First-principles data

Rh₄SiP in R-3m, rhombohedral, selenium on the phosphorus site (Se_P), 1 in 4 | optB86b-vdW (remark: doubtful: it includes the strain energy of another functional's geometry) | energy of substitution: 1.77 eV
CdZn₂Se₃ in Cc, monoclinic, phosphorus on the selenium site (P_Se) (site 3 of 3), 1 in 18 | HSE06 | energy of substitution: 2.68 eV
SrZnSi in P63/mmc, Ga substituting for Si, 1 in 8 | r2SCAN | energy of substitution: 0.39 eV
Y8GeAs3Te4 in R-3m, Se substituting for Te (site 1 of 2), 1 in 8 | LDA (remark: doubtful: it includes the strain energy of another functional's geometry) | energy of substitution: -0.67 eV
BaSr₂O in Fd-3m, cubic, hafnium on the strontium site (Hf_Sr), 1 in 16 | r²SCAN+rVV10 (remark: doubtful: the cells may be in different spin or electronic states, so their differences needn't come from the stated change) | energy of substitution: -0.31 eV
Ir₃In₇ in Im-3m, cubic, copper on the iridium site (Cu_Ir), 1 in 12 | MACE-MPA-0 (machine-learned potential) | energy of substitution: 0.48 eV
Pt₅Pd₇ in Cm, monoclinic, nickel on the palladium site (Ni_Pd) (site 4 of 7), 1 in 21 | r2SCAN | energy of substitution: -0.28 eV
Ag₂ZnGeTe₄ in I-42m, tetragonal, bromine on the tellurium site (Br_Te), 1 in 16 | PET-MAD-S 1.6 (machine-learned potential) | energy of substitution: -0.41 eV
Nb₄Mo₅ in P-3m1, trigonal, titanium on the niobium site (Ti_Nb) (next to 8 Mo and 6 Nb), 1 in 16 | PBEsol | energy of substitution: -0.09 eV
Pd₃Au₂Cu₃ in Pmmm, orthorhombic, manganese on the palladium site (Mn_Pd) (site 2 of 3), 1 in 12 | r²SCAN+rVV10 | energy of substitution: -0.36 eV
Y₂ZnSn in P-1, triclinic, indium on the tin site (In_Sn), 1 in 8 | BEEF-vdW (remark: doubtful: it includes the strain energy of another functional's geometry) | energy of substitution: 0.80 eV
ζ′-Au₅Sn, lead on the tin site (Pb_Sn), 1 in 4 | rev-vdW-DF2 (remark: doubtful: it includes the strain energy of another functional's geometry) | energy of substitution: 0.42 eV
Mg₂SiTe₄ in I-42m, tetragonal, gallium on the silicon site (Ga_Si), 1 in 8 | optB88-vdW (remark: doubtful: it includes the strain energy of another functional's geometry) | energy of substitution: -0.03 eV
RaIn₂P₂ in P6₃/mmc, hexagonal, gallium on the indium site (Ga_In), 1 in 12 | r2SCAN (remark: doubtful) | energy of substitution: 0.22 eV
CaCu3Ir4O12 in Im-3, Ag substituting for Cu, 1 in 6 | r²SCAN+rVV10 (remark: doubtful: it includes the strain energy of another functional's geometry) | energy of substitution: 1.46 eV
C15 TiCo2 in Fd-3m, Ge substituting for Co, 1 in 16 | HSE06 | energy of substitution: -2.15 eV